Computed values

Compound, Space group, Case, Functional, Remark, Result
Lu2Ni2In, Cmmm, with the a axis shorter than b, DFT-PBEsol, not checked against measurements, "ballistic-limit conductance per cross-sectional area, current crossing the (111) plane 0.680 ×10¹⁵ S/m²; orientation-averaged ballistic conductance per unit area 0.573 ×10¹⁵ S/m²"
TiRuP, P-62m, -, DFT-PBEsol, not checked against measurements; the lattice has imaginary phonons at 295 K in one or more functionals, "ballistic-limit conductance per cross-sectional area, current crossing the (0001) plane 0.821 ×10¹⁵ S/m²; ballistic-limit conductance per cross-sectional area, current crossing the (10-10) plane 0.330 ×10¹⁵ S/m²; ballistic-limit conductance per cross-sectional area, current crossing the (11-20) plane 0.330 ×10¹⁵ S/m²; ballistic-limit conductance per cross-sectional area, current crossing the (10-11) plane 0.713 ×10¹⁵ S/m²; orientation-averaged ballistic conductance per unit area 0.536 ×10¹⁵ S/m²"
Li2Sn5, P4/mbm, r2SCAN-optimized geometry, LAK, -, "ballistic-limit conductance per cross-sectional area, current crossing the (001) plane 0.623 ×10¹⁵ S/m²; ballistic-limit conductance per cross-sectional area, current crossing the (100) plane 0.675 ×10¹⁵ S/m²; ballistic-limit conductance per cross-sectional area, current crossing the (110) plane 0.615 ×10¹⁵ S/m²; ballistic-limit conductance per cross-sectional area, current crossing the (101) plane 0.653 ×10¹⁵ S/m²; ballistic-limit conductance per cross-sectional area, current crossing the (111) plane 0.676 ×10¹⁵ S/m²"